HSE gives interstitial hydrogen close to the interface of o-HfO₂(100) with amorphous Al₂O₃ (6.3 Å into the orthorhombic HfO2 from interface 2, bonded to 1 O at charge +1, bonded to 2 Hf at charge -1, Fermi level at the VBM of orthorhombic HfO2, against H2 molecules) (remark: one site in one model; not checked against measurements) a formation energy (charge -1) of 5.24 eV.

optB88-vdW//rev-vdW-DF2 gives CH₃C(CH)NC(CH₂)NC(CH₂)CH₃ on Al/Cu-terminated η2-CuAl(001) (axis setting b < c < a) (remark: the same calculation in rev-vdW-DF2 missed its lab check) a formation energy (against CH4(g), NH3(g) and H2(g)) of 6.79 eV.

r2SCAN+rVV10//rev-vdW-DF2 gives Hf(CH3NCH2) adsorbed on Si-terminated HfSi(210) (axes b < c < a) (remark: the same calculation in rev-vdW-DF2 missed its lab check) a formation energy (against Hf(s), CH4(g), NH3(g) and H2(g)) of 2.12 eV.

r²SCAN predicts that Cl on O's site in amorphous Ga-Zn oxide (Ga:Zn = 5:1) (at an O site originally bonded to Ga at 1.85 Å, Ga at 1.85 Å, Ga at 1.89 Å, Fermi level at the conduction band minimum, against ½Cl2 and ½O2) (remark: a learned potential made the glass; not checked against measurements; one site in one model; the ion has left its site, so it's more like an interstitial near a neutral vacancy) has a formation energy (charge -1) of 3.34 eV.

rev-vdW-DF2 gives Hf(HF)NF₂* on Hf/N-terminated HfN(100) (remark: this method missed its lab check) a formation energy (against Hf(s), HF(g), NH3(g) and H2(g)) of -5.89 eV.

HSE predicts that N replacing O near the interface of an amorphous HfO₂ layer on amorphous InGaZn₄O₇ (2.8 Å into the amorphous HfO2 from interface 2, at a site bonded to 3 Hf + 1 Zn, Fermi level at the VBM of amorphous InGaZn4O7, against N2 molecules and O2 molecules) (remark: one site in one model; not converged with the cell's size; not checked against measurements) has a formation energy (charge 0) of 5.12 eV and a formation energy (charge -1) of 6.88 eV.

r2SCAN+rVV10//rev-vdW-DF2 gives SiH3SiH2SiH2 adsorbed on Ni-terminated δ-Ni2Si(100) (axes b < a < c) precovered with 22.9 Ni per nm² (1.05 nm² surface supercell) (remark: the same calculation in rev-vdW-DF2 missed its lab check on clean surfaces; may include the slab's own magnetism) a formation energy (against SiH4(g) and H2(g)) of -2.84 eV.

HISS gives an O vacancy filled by one H in amorphous Al-Sn-Zn oxide, Al:Sn:Zn atomic ratio 1:2:4 (averaged over sites, EF = CBM, ½O₂ and ½H₂ references) (remark: a learned potential made the glass; not checked against measurements) a formation energy (charge +1) of 3.55 eV.

rev-vdW-DF2 gives CH₃CCH₃/MoSi₂(110) (tetragonal phase, Mo/Si-terminated) (remark: this method missed its lab check) a formation energy (against CH4(g) and H2(g)) of 1.80 eV.

r2SCAN+rVV10//rev-vdW-DF2 gives N(CH3)2 adsorbed on Al/Co-terminated CoAl(110) precovered with 14.3 Al per nm² (0.91 nm² cell) (remark: the same calculation in rev-vdW-DF2 missed its lab check on clean surfaces; the slab's lower magnetic state isn't used) a formation energy (against CH4(g), NH3(g) and H2(g)) of 0.63 eV and a change in adsorption energy from the clean surface (positive if weaker) of -0.65 eV.

HSE06 (relaxed in HSE06) predicts that Cl_O in amorphous Ga-Zn oxide (Ga:Zn = 2:1) (for EF at the conduction band minimum and ½Cl₂ and ½O₂ reservoirs, at the oxygen site formerly bound to gallium at 1.82 and 1.84 Å and zinc at 1.95 Å) (remark: a learned potential made the glass; not checked against measurements; one site in one model) has a formation energy (charge +1) of 2.68 eV.

r2SCAN+rVV10//rev-vdW-DF2 predicts that Ir(cyclo[CCH₂CH₂CHCHCH₂CH₂CH])Cp adsorbed on Ir(100) (remark: the same calculation in rev-vdW-DF2 missed its lab check; an adsorbate's ring lies on the surface, and has nearly left its metal) has a formation energy (against Ir(s), CH4(g) and H2(g)) of 10.94 eV.

RPBE//rev-vdW-DF2 predicts that Rh(CO) adsorbed on Si-terminated MnP-type RhSi(011) (axes b < a < c) precovered with 2.5 Cl per nm² (1.58 nm² surface supercell) (remark: the same calculation in rev-vdW-DF2 missed its lab check on clean surfaces) has a formation energy (against Rh(s), CH4(g), H2O(g) and H2(g)) of 1.52 eV and a change in adsorption energy from the clean surface (positive if weaker) of 0.01 eV.

r²SCAN predicts that an O vacancy near the interface of monoclinic-phase ZrO₂(001) on an amorphous SiO₂ layer (3.5 Å into the amorphous SiO2 from interface 2, at a site bonded to 2 Si, Fermi level at the VBM of monoclinic ZrO2, against O2 molecules) (remark: one site in one model; not checked against measurements) has a formation energy (charge +1) of 4.61 eV and a formation energy (charge 0) of 5.16 eV.

r²SCAN gives interstitial H near the interface of SiO2 on GaN(1-100) (0.1 Å into the amorphous SiO2 from interface 1, bonded to 1 O at charge +1, bonded to 1 Si at charge -1, Fermi level at the VBM of GaN, against H2 molecules) (remark: one site in one model; not checked against measurements) a formation energy (charge -1) of 2.69 eV.

HSE predicts that the fluorine-on-oxygen substitutional defect in amorphous indium-gallium-zinc oxide (In:Ga:Zn molar ratio of 1:4:1) (for EF at the conduction band minimum and ½F₂ and ½O₂ reservoirs, at the oxygen site formerly bound to gallium at 1.81 and 1.91 Å and indium at 2.12 Å) (remark: a learned potential made the glass; not checked against measurements; one site in one model) has a formation energy (charge +1) of -1.01 eV.

HSE gives V_O near the interfaces of a HfO₂/SiO₂ bilayer on Si(001) (2.3 Å into the amorphous SiO2 from interface 3, the second interface of SiO2 with HfO2, at a site bonded to 2 Si, Fermi level at the VBM of Si, against O2 molecules) (remark: one site in one model; includes a wider rearrangement of the stack; not converged with the cell's size; not checked against measurements) a formation energy (charge +2) of 5.68 eV.

HISS predicts that amorphous In-Zn-O (In:Zn = 2:1) containing one interstitial O₂ molecule (at a site beside a void where it rests at charge 0 as a triplet O2 molecule, with O bonded to Zn at 2.45 Å, and O bonded to In at 2.59 Å, Fermi level at the conduction band minimum, against O2 gas) (remark: a learned potential made the glass; not checked against measurements, and a related check on crystals missed; without dispersion; one site in one model; includes a lasting rearrangement of the glass) has a formation energy (charge -1) of 0.47 eV.

r2SCAN+rVV10//rev-vdW-DF2 gives adsorbed CH₃CHOH on Mo(110) with preadsorbed CO at 10.7 per nm² (1.12 nm² surface supercell) (remark: the same calculation in rev-vdW-DF2 missed its lab check on clean surfaces; includes a transfer of charge that depends on the cell, and is probably overstated) a formation energy (against CH4(g), H2O(g) and H2(g)) of 1.86 eV.

RPBE//rev-vdW-DF2 gives adsorbed Ti(CH₂)Cl₃ on Si–Ti-terminated C54-TiSi₂(131) (lattice constants ordered a < b < c) (remark: the same calculation in rev-vdW-DF2 missed its lab check; some starts fell apart, so it may be short-lived) a formation energy (against Ti(s), CH4(g), HCl(g) and H2(g)) of -4.25 eV.

optB88-vdW//rev-vdW-DF2 gives SiH2CH3 adsorbed on Si-terminated CoSi2(111) precovered with 2.7 Me-amd per nm² (1.49 nm² cell, Me-amd: N,N'-dimethylacetamidinate) (remark: the same calculation in rev-vdW-DF2 missed its lab check on clean surfaces; an adsorbed state may be short-lived; the layer has a lower arrangement that the search missed) a formation energy (against CH4(g), SiH4(g) and H2(g)) of -0.77 eV.

RPBE//rev-vdW-DF2 predicts that H adsorbed as a single atom on Rh(211) carrying 1.7 C5H4CH3 fragments/nm² (1.78 nm² surface supercell) (remark: the same calculation in rev-vdW-DF2 missed its lab check on clean surfaces; the layer has a lower arrangement that the search missed) has a formation energy (against H2(g)) of -0.51 eV.

HISS gives Ga replacing Al near the interface of an amorphous Al₂O₃ layer on amorphous InGa₃Zn₂O₈ (0.2 Å into the amorphous InGa3Zn2O8 from interface 1, at a site bonded to 5 O, Fermi level at the VBM of amorphous InGa3Zn2O8, against α-Ga and fcc Al) (remark: one site in one model; a hybrid's energy for a metal is a doubtful reference; not checked against measurements) a formation energy (charge 0) of 3.13 eV.

r2SCAN+rVV10//rev-vdW-DF2 gives SiH₂I adsorption on NiSi(111) terminated by both Ni and Si, bearing 1.9 preadsorbed ethylcyclopentadienyl ligands per nm² (1.54 nm² surface supercell) (remark: the same calculation in rev-vdW-DF2 missed its lab check on clean surfaces) a formation energy (against SiH4(g), HI(g) and H2(g)) of -1.99 eV.

rev-vdW-DF2 gives OH* on CsCl-structured RuSi(110), Ru/Si-terminated, precovered with 12.3 Si nm⁻² (0.97 nm² surface supercell) (remark: this method missed its lab check on clean surfaces) a formation energy (against H2O(g) and H2(g)) of -0.92 eV and a change in adsorption energy from the clean surface (positive if weaker) of -0.51 eV.

r²SCAN gives an N vacancy near the interface of SiO2 on Si3N4 (model 2) (2.2 Å from interface 2 on the amorphous Si₃N₄ side, bonded to 3 Si atoms, EF at the valence-band top of amorphous Si₃N₄, relative to molecular N₂) (remark: one site in one model; not converged with the cell's size; not checked against measurements) a formation energy (charge +3) of -0.13 eV and a formation energy (charge +2) of 1.64 eV.

rev-vdW-DF2 predicts that CH₃C(CH)CH₂ on θ-CuAl₂(101), Al/Cu termination (remark: this method missed its lab check) has a formation energy (against CH4(g) and H2(g)) of 3.51 eV.

HSE gives O interstitial near SiO₂ on polar-face 4H-SiC (0.4 Å into the amorphous SiO2 from interface 2, the C face, (000-1), of 4H-SiC against SiO2, bonded to 1 C + 1 Si at charge +1, bonded to 3 Si at charge -2, Fermi level at the VBM of 4H-SiC, against O2 molecules) (remark: one site in one model; not checked against measurements) a formation energy (charge +1) of -0.08 eV, a formation energy (charge 0) of -1.18 eV, a formation energy (charge -1) of 2.57 eV and a formation energy (charge -2) of 5.30 eV.

r²SCAN predicts that Al replacing Ga near the interface of an amorphous Al₂O₃ layer on amorphous InGaZnO₄ (6.3 Å into the amorphous InGaZnO4 from interface 1, at a site bonded to 4 O, Fermi level at the VBM of amorphous InGaZnO4, against fcc Al and α-Ga) (remark: one site in one model; not checked against measurements) has a formation energy (charge 0) of -2.79 eV.

rev-vdW-DF2 predicts that SiH₃ adsorbed on the W-precovered (18.5 nm⁻²), Si-terminated (112) surface of tetragonal WSi₂ (1.24 nm² surface supercell) (remark: this method missed its lab check on clean surfaces; an adsorbed state may be short-lived; the layer is metastable) has a formation energy (against SiH4(g) and H2(g)) of -2.83 eV.

HSE predicts that interstitial H near the interface of amorphous Al2O3 on amorphous Si3N4 (2.4 Å into the amorphous Si3N4 from interface 2, bonded to 1 N at charge +1, bonded to 1 Si at charge -1, Fermi level at the VBM of amorphous Si3N4, against H2 molecules) (remark: one site in one model; its depth differs with its charge; not checked against measurements) has a formation energy (charge +1) of -3.14 eV.

HSE06 (relaxed in HSE06) gives amorphous Ga-Zn-O (Ga:Zn = 1:2) containing one interstitial N₂ molecule (average over void-adjacent sites, EF = EC, referenced to gas-phase N₂) (remark: a learned potential made the glass; not checked against measurements; without dispersion) a formation energy (charge 0) of 0.59 eV.